Q: What does DFT-PBE give for Gd2Si2O7 [C2/m]?
A: The E_f is -3.17 eV per atom.

Task: estimate the r2SCAN+U result for orthorhombic RbNiZrF7 [Amm2].
Answer: maximum magnetic moment on an individual atom 1.76 μ_B, saturation magnetization 0.00 T and min(E_non-FM) − E_FM -16 meV per magnetic atom